Computed values

According to PBEsol, chromium substituting for tungsten (Cr$_\text{W}$) (site 3 of 3) in monoclinic Ta$_{6}$W$_{5}$Al (space group C2/m) (1 in 10) has a density of states within about 0.4 eV of the Fermi energy of 0.678 states/eV per atom.